Computed values

a-In–Ga–Zn–O with cation ratio In:Ga:Zn = 3:2:1, Zn atom (bonded to 4 O; 2.59 Å from the defect) at interstitial H (charge -1; as a hydroxyl; nearest metals Ga at 2.3 Å, Zn at 2.6 Å, In at 2.7 Å, Ga at 2.7 Å and Ga at 3.0 Å); r²SCAN (remark: such values missed their lab check; a learned potential made the glass; it may ionize in a larger cell; metals trap two of the electrons, and in HSE06 such forms are almost never as stable as charge +1); quadrupole coupling C_Q of ⁶⁷Zn: 26.1 MHz; field-gradient asymmetry η: 0.19